Calculated properties

Hf2TiCrN4 (hafnium titanium chromium nitride) (P2/m, no. 10), +3% (100) biaxial strain, out-of-plane dimension fixed | DFT (PBE) | avg. NN distance r_NN 2.219 Å | shortest Hf–neighbor distance in the first coordination shell 2.244 Å | distance from hafnium to the furthest atom in its first coordination sphere 2.258 Å
AgBiPCl, two-dimensional crystal, biaxially strained in plane by +2% | r2SCAN meta-GGA | avg. NN distance r_NN 2.639 Å | separation of the outermost nuclei along the surface normal 4.370 Å | shortest Bi–neighbor distance in the first coordination shell 2.728 Å | distance from bismuth to the furthest atom in its first coordination sphere 2.728 Å